Calculated properties

At the r²SCAN+rVV10 level, the band of the O-H stretch of OH bonded to Ge (the lower in wavenumber of 2 such; one mode per cell) at the reacting site after the step O-H* + HfCl4 → O-HfCl3* + HCl on Ge(100)-(2×1):H,OH (one of each per dimer, OH at the same end of every dimer in a row) (1.3 nm² supercell) (remark: not checked against measurements; this method's intensities are noisy on Si and Ge, and weak ones by twofold or more; the product may have lower forms) shows an infrared intensity (per cell, field normal to the surface) of 7.9 km/mol.

According to rev-vdW-DF2, Si2H6 on Si-terminated tetragonal MoSi2(112) in the presence of preadsorbed molybdenum (19.4 × 10¹⁴ atoms/cm²) (1.24 nm² surface supercell) (remark: the surface itself rearranges; the layer rearranges into a lower form than its reference; an adsorbed state may be short-lived; it may split as it lands) has a shortest bond from adsorbate Si to surface Mo of 2.60 Å, a shortest bond from adsorbate H to surface Mo of 1.81 Å, a longest Si-H bond length within the adsorbate of 1.86 Å and a Si-Si bond length within the adsorbate of 2.35 Å.

According to optB88-vdW//rev-vdW-DF2, SiH2Br2 adsorbate on the silicon-terminated (111) face of TiSi2 in the C54 structure (remark: the same calculation in rev-vdW-DF2 missed its lab check; some starts fell apart, so it may be short-lived) has an adsorption energy (negative if bound) of -0.56 eV and a formation energy (against HBr(g), SiH4(g) and H2(g)) of -2.13 eV.

At the rev-vdW-DF2 level, OH adsorbed on Rh(111) already carrying 7.9 O adatoms per square nanometre (1.01 nm² surface supercell) (remark: the layer rearranges into a higher form than its reference, and a lower one may exist; the search may have missed a lower arrangement of the layer) shows a net Bader charge on the adsorbate of -0.35 e, a work function change on adsorption of -0.24 eV and a highest harmonic wavenumber of the adsorbate of 3538 cm-1.

At the ωB97M-V//r²SCAN+rVV10 level, SiH2Cl2/H/Si0.5Ge0.5(100)-(2×1) with 1 ML H, i.e. one H per surface dimer atom (associative (non-dissociative) adsorption at 0.82 nm⁻²) (remark: not checked against measurements; one random arrangement of the alloy) shows an adsorption energy (negative if bound) of -0.38 eV.

According to PBEsol + Boltzmann transport with a constant mean free path, cubic La4As3 (I-43d) (after r2SCAN structural relaxation) (remark: not checked against measurements; without dispersion, so weakly bound layers or chains may lie too far apart) has a transverse orbital magnetoresistance Δρ/ρ (averaged over three axes, with field times mean free path at 100 T nm) of 2.6 %, a transverse orbital magnetoresistance Δρ/ρ (averaged over three axes, with field times mean free path at 1000 T nm) of 70 %, a longitudinal orbital magnetoresistance Δρ/ρ (averaged over three axes, with field times mean free path at 100 T nm) of 1.4 % and a longitudinal orbital magnetoresistance Δρ/ρ (averaged over three axes, with field times mean free path at 1000 T nm) of 14 %.

According to transition-state theory on ωB97M-V//r²SCAN+rVV10, the reaction Mo(NMe2)3* + H2 → MoH(NMe2)2* + HNMe2 on amorphous Si3N4 with 4.3 NH2 and 4.3 NH per nm², carrying the product of N-H* + Mo(NMe2)4 → N-Mo(NMe2)3* + HNMe2 (at a gas pressure of 10 Pa, in a 1.16 nm² simulation cell) (remark: not checked against measurements; its edge-sharing tetrahedra may be unusually reactive; one patch of a glass that a learned potential made; the reference surface relaxed to a lower form; the slab has a lower form) has a Arrhenius activation energy of the reaction from the adsorbed state (250 °C) of 0.85 eV, a log10 of the rate constant of the reaction from the adsorbed state in s⁻¹ (250 °C) of 5.0 and a log10 of the reaction probability per collision (250 °C) of -12.4.

According to HSE06 on r²SCAN+rVV10 geometries, an antiparallel bilayer of GaS on H-MoTe2 in AbA BaaB stacking (stacking sequence read from the bottom up, capital letters denote anions, lattice-matched by strain) (remark: not checked against measurements) has a valence band maximum relative to the vacuum above (at K) of -5.212 eV, a share of the valence band maximum on layer 1 from the bottom of 100 %, a share of the valence band maximum on layer 2 from the bottom of 0.00 %, a conduction band minimum relative to the vacuum above (at K) of -3.746 eV, a share of the conduction band minimum on layer 1 from the bottom of 100 % and a share of the conduction band minimum on layer 2 from the bottom of 0.00 %.

At the rev-vdW-DF2 level, an ordered monolayer of the carboxylic acid C12H25NO2 (R-COOH → RCOO* + ½ H2, R = 11-aminoundecyl) on bare Cu(111) (3.64 molecules per nm², 1 per cell) shows a number of gauche bonds in the tails of 0 per cell, a mean number of bonds to the surface of 2 per molecule and a mean bond length from the molecule's O to the surface's Cu of 1.99 Å.

According to B3LYP-D4/C-PCM, the first transition state in the aqueous cleavage of the Al-O bond of [Al(OH)3-OSi(OH)3]⁻ (a cluster model of a silicate of Al) by HF with H3O⁺ (3 further explicit waters, etchant at 1 mol/L, its parts already together, a path on which the metal first binds the new group; at this point: Al-F forms) has a Al-O distance (bond to the leaving group) of 1.727 Å, a magnitude of the imaginary frequency of 125 cm-1, a Al-F distance (forming bond) of 2.721 Å and an angle between the forming bond and the bond to the leaving group of 84 degrees.

According to HSE06 band edges on the r²SCAN+rVV10 line-up, t-KNbO3(001) (space group P4mm) between Ni-terminated NiAl(001) electrodes in short circuit (film: 17 cation layers, termination: KO, electrodes: NiAl (CsCl prototype) strained to the film, model: abrupt single-domain) (remark: this method missed its lab check; a band edge is near the Fermi level in r2SCAN+rVV10, so carriers may spill into the film) has an electron barrier (interface that the polarization points away from) of 1.20 eV, an electron barrier (interface that the polarization points toward) of 0.31 eV, a hole barrier (interface that the polarization points away from) of 1.71 eV and a hole barrier (interface that the polarization points toward) of 2.60 eV.

At the HSE06 on r²SCAN geometries level, an In atom (bonded to 5 O; to 6 O without the defect; 2.42 Å from the defect) at an O vacancy holding one H (charge +1; as H on metal; the missing O was bonded to 3 In and 1 Ga; nearest metals Ga at 1.9 Å, In at 2.3 Å, In at 2.4 Å, In at 2.5 Å and In at 3.0 Å) in amorphous InGaZnO4 with a low mass density of 5.53 g cm⁻³ (remark: such values missed their lab check, which had only other elements; a learned potential made the glass) shows a quadrupole coupling C_Q of ¹¹⁵In of 237 MHz.